In6AsPO8 in P23 was studied in SevenNet-0 (machine-learned potential), where its cell volume per atom equals 18.0 A^3/atom.
Within PBE, CsCl-type TiRu is found to have a volumetric mass density of 8.460 g/cm3, a mean nearest-neighbour (NN) spacing of 2.668 Å, a unit cell dimension a of 3.081 Å and an average Ru-site bond length (8 nearest neighbors) of 2.668 Å. In experiments on TiRu (Pm-3m), a = 3.06 Å (CsCl type).
Within r²SCAN+D4, In2Ga2Sb3P in R3m (+1.5% uniaxial strain along [11-20]) is found to have a cell volume per atom of 29.5 A^3/atom.
MoMnP<sub>2</sub> in P-3m1, #164 was studied in LDA, where its cell volume per atom equals 12.9 A^3/atom.